V_O in a-In-Zn-O (In:Zn = 1:1), mean over sites by HISS + transition-state theory with r2SCAN prefactors (remark: a learned potential made the glass; not checked against measurements; leaves out hops that are too fast for the theory, which lowers the mean) => log10 rate constant (s⁻¹) at 100 °C for the lowest-barrier vacancy migration step, q = +2 3.8
H2 molecule at an interstitial site in amorphous InGaZnO with an In:Ga:Zn ratio of 2:2:1, mean over sites beside voids by HSE (remark: a learned potential made the glass; not checked against measurements) => lowest Em (single H2 hop, q = 0) 0.62 eV
substrate-free (10-10) slab of 8 cation planes cut from hexagonal La2O3 (space group P-3m1), indexed on a 3.9 × 3.9 × 6.1 Å cell, bare by r2SCAN+rVV10 (remark: not checked against measurements) => average nearest-neighbour bond length in cation plane 1 starting from the higher-vacuum-level face 2.383 Å, average nearest-neighbour bond length in cation plane 2 starting from the higher-vacuum-level face 2.447 Å, average nearest-neighbour bond length in cation plane 3 starting from the higher-vacuum-level face 2.446 Å, average nearest-neighbour bond length in cation plane 4 starting from the higher-vacuum-level face 2.452 Å, average nearest-neighbour bond length in cation plane 5 starting from the higher-vacuum-level face 2.452 Å, average nearest-neighbour bond length in cation plane 6 starting from the higher-vacuum-level face 2.446 Å
[Zr(OH)4(H2O)2](aq) + C4H6O4 ⇌ [Zr(C4H4O4)(OH)2(H2O)2](aq) + 2 H2O, ligand, in any protonation state: succinate by PBE0-D3(BJ)/SMD//B3LYP-D4 with 12 explicit outer waters (remark: not checked against measurements, and ωB97M-V/SMD's mean absolute error on binding constants is 2.5 log units) => log K at 25 °C 5.1
p(2×2) asymmetric-dimer reconstruction of clean Ge(100), Cl atom (bonded to Ge of the surface; one of 2 alike) of reacted GeCl4 (split into Cl2Ge (on Ge) and 2 × Cl (on Ge)), coverage 0.78 per nm² by r2SCAN on r2SCAN+rVV10 geometries (remark: other products may be lower) => net Bader charge of the chlorine atom in the ground state -0.58 e, q_Bader(Cl) with the core hole (hole charge included) 0.06 e, screening electrons gained by the adsorbate with the core hole (Bader count, which overstates charge transfer) 0.27, max–min spread in initial-state Cl 2p3/2 chemical shifts among like atoms 0.31 eV
Ta-O bond breaking by H2O, with assistance from NH3, in the water-solvated TaO(OH)2-OTaO(OH)2 cluster model of Ta2O5, 3 further explicit waters, etchant at 1 mol/L, hydrolysis by PBE0-D3(BJ)/SMD//B3LYP-D4 (remark: this method missed its lab check; includes the metal's uptake of water; the metal may hold too few waters; forms with a further bridge, which can be much lower, were left out) => Gibbs free energy of association of the separated reactants into the reactant complex at 25 °C -98.5 kJ/mol, Gibbs free energy change from the separated reactants to the product complex at 25 °C -43.8 kJ/mol
2-atom Re cluster on the bare AlN(10-10) surface, lowest form found, unreacted with the surface by r2SCAN+rVV10 (remark: this method missed its lab check) => Eb/n relative to isolated adatoms (positive = attractive) 1.67 eV, dissociation energy for loss of one atom as an isolated adatom 3.34 eV, formation energy per atom relative to the bulk metal 3.56 eV, energy released per atom on forming the adsorbed cluster from free gas-phase atoms (positive if exothermic) 4.40 eV
tetragonal PbTiO3 (P4mm), Be on Pb's site by HSE => stable dopant charge state q (the only one) 0.00 e
Ca at the Σ3 (110) twist grain boundary in bcc Mo, substituting for Mo 1.2 Å from the boundary plane, one solute atom per 0.84 nm² by r²SCAN (remark: this method missed its lab check) => solute segregation energy, referenced to a substitutional site in bulk Mo (negative values favour segregation) -0.07 eV
gas-phase dissociation Hf(iPr)(NMe2)3 → Hf(iPr)(NMe2)2 + NMe2 by PBE0-D3(BJ)//ωB97X-D3(BJ) (remark: not checked against measurements) => ΔE_diss(0 K) 4.09 eV
HfCpCl2 adsorbed on Hf/N-terminated HfN(100) by rev-vdW-DF2 => total net Bader charge summed over the adsorbate atoms -0.52 e, work-function difference between the surface with and without the adsorbate, one adsorbate per 1.03 nm² 0.25 eV, harmonic ν_max of the adsorbate 3148 cm⁻¹
V_N–H pair near the Si3N4/GaN heterointerface on the polar faces, 6.0 Å into the GaN from interface 2, the N face, (000-1), of GaN against Si3N4 by HSE (remark: one site in one model; not checked against measurements) => energy to release H into an interstitial site 4.9 Å into GaN, Fermi level at the GaN conduction-band minimum 1.75 eV
wurtzite ZnO(10-10) face after fluorination to 11.9 F atoms per nm², surface O atom (bonded to 4 Zn; 1.6 Å below the adsorbate-free surface's top heavy atom) beside reacted HCl (split into Cl (on Zn) and H (on O)), coverage 0.75 per nm² by r2SCAN on r2SCAN+rVV10 geometries (remark: the surface is metastable, as it has a lower form; other products may be lower) => net Bader charge of the oxygen atom in the ground state -1.24 e, q_Bader(O) with the core hole (hole charge included) -0.78 e
reaction Si3H8* → SiH3SiH2* + SiH3* on Si-terminated PtSi(011) (axes b < a < c) precovered with 3.8 CH2CHCH2 per nm², 1.58 nm² cell by optB88-vdW//rev-vdW-DF2 (remark: the same calculation in rev-vdW-DF2 missed its lab check on clean surfaces' barriers; the layer rearranges into a higher form than its reference, and a lower one may exist; a lower path, on which other bonds change too, may exist) => activation energy from the adsorbed reactant 2.19 eV, activation barrier for the back reaction starting from separately adsorbed products 3.21 eV, apparent activation barrier, referenced to the gas-phase reactant 1.54 eV
bare (110) face of GaAs, F atom (bonded to C; 2.3 Å above the adsorbate-free surface's top heavy atom; one of 3 alike) of intact adsorbed hexafluoroacetylacetone (enol), coverage 0.74 per nm² by r2SCAN on r2SCAN+rVV10 geometries => net Bader charge of the fluorine atom in the ground state -0.68 e, q_Bader(F) with the core hole (hole charge included) 0.05 e, screening electrons gained by the adsorbate with the core hole (Bader count, which overstates charge transfer) 0.19, max–min spread in initial-state F 1s chemical shifts among like atoms 0.19 eV
monoclinic zirconium oxide, Nb–Sr defect pair (Nb_{Zr}–Sr_{Zr}), charge 0, spin 1/2, about C1 symmetry, nucleus: Zr with 7 O at 1.98 to 2.49 Å, 2.1 Å from the atom with the most spin by r2SCAN on HSE06 geometries (remark: this charge is never the stable one) => CQ(⁹¹Zr) -52.4 MHz, local spin population from Voronoi analysis -0.013 electrons
CH3O on Al/Cu-terminated η2-CuAl(001) (axis setting b < c < a) by optB88-vdW//rev-vdW-DF2 (remark: the same calculation in rev-vdW-DF2 missed its lab check) => formation energy (gas-phase references: CH4, H2O, H2) -0.58 eV
Si-C bond-breaking step in the wet etch of Si(OSiH3)2(OH)-CH3 (cluster model of an organosilicate low-k dielectric) by aqueous OH⁻ with N(CH3)4⁺, 3 further explicit waters, etchant at 1 mol/L, its parts already together, associative path by ωB97M-V/SMD//B3LYP-D4 (remark: this method missed its lab check; B3LYP-D4 and ωB97M-V disagree, so the saddle may be misplaced) => contribution of the gas-phase electronic energy to Δ‡G at T = 25 °C 107.7 kJ/mol, solvation part of ΔG_act (continuum model, T = 25 °C) 31.6 kJ/mol, zero-point component ΔE_ZPE of the Gibbs activation energy at 25 °C -5.8 kJ/mol, thermal enthalpy correction to ΔG‡ (excluding ZPE) at 25 °C -3.5 kJ/mol, entropy term (-TΔS) of the free energy barrier at 25 °C 9.1 kJ/mol
magnesia, Al–vacancy defect pair (Al_{Mg}–V_{Mg}), charge +1, spin 1, about C2v symmetry, nucleus: O with 6 Mg at 2.08 to 2.16 Å, 2.93 Å from the atom with the most spin, mean of 4 alike by HSE => Fermi contact hyperfine coupling a_iso of ¹⁷O -1.18 MHz, ¹⁷O dipolar hyperfine coupling T (A∥ = a_iso + 2T) -2.66 MHz, nuclear quadrupole coupling constant of ¹⁷O -0.72 MHz, η 0.50, local spin population from Voronoi analysis 0.029 electrons, net s-electron spin within the atom's projector augmented-wave sphere 0.001 electrons
second transition state in the aqueous cleavage of the Si-O bond of Si(CH3)(OH)2-OSiH3 (a cluster model of a low-k organosilicate) by acid hydrolysis with H3O⁺, 6 further explicit waters, etchant at 1 mol/L, associative path; at this point: Si-O breaks by ωB97M-V/SMD//B3LYP-D4 => Si(central)–O(leaving) Wiberg index 0.20, q_IAO(central Si) 1.80 e, leaving O atom charge (IAO) -0.87 e
one Hf atom on a free-standing graphene membrane with a F-terminated nanopore made by removing one six-membered ring, with 6 rim atoms bearing one F each by rev-vdW-DF2 on r2SCAN+rVV10 geometries (remark: not checked against measurements; a trap on the path costs more to leave) => through-plane migration barrier across the sheet from the landing site 0.21 eV
shorted Hf0.5Zr0.5O2-based FeCAP (Pca21 phase, (111) orientation) with Rh(111) electrodes, 6 cation planes thick, ordered alloy, fcc Rh strained to fit the film, abrupt single-domain model, polarization counted from cubic fluorite, with 1/2 O added for each outermost cation at its top interface by r2SCAN+rVV10 (remark: not checked against measurements; such voltages were far off in lab checks, mostly with the wrong sign) => built-in potential at zero displacement field (top minus bottom electron barrier) 0.51 V
amorphous phase of In-Ga-Zn-O with 4:1:1 cation stoichiometry, O atom (neighbours In at 2.12 Å (which has 6 O), In at 2.15 Å (4 O), In at 2.22 Å (6 O), In at 2.33 Å (5 O); 2.38 Å from the defect) at an O vacancy (charge 0; the missing O was bonded to 4 In; nearest metals In at 1.6 Å, In at 1.9 Å, In at 2.0 Å, In at 2.7 Å and In at 3.6 Å) by LAK on r2SCAN geometries (remark: such values missed their lab check; a learned potential made the glass) => nuclear quadrupole coupling constant C_Q of ¹⁷O 2.30 MHz, quadrupole asymmetry parameter η 0.65
gaseous S(NMe2)2, name: bis(dimethylamido)sulfur by binary-encounter-Bethe (BEB) theory on G0W0 levels//ωB97X-D3(BJ) (remark: not checked against measurements) => total EI cross section (70 eV) 21.1 Å², total EI cross section (100 eV) 20.4 Å², total EI cross section (200 eV) 16.0 Å², total EI cross section (500 eV) 9.28 Å², total EI cross section (1000 eV) 5.60 Å²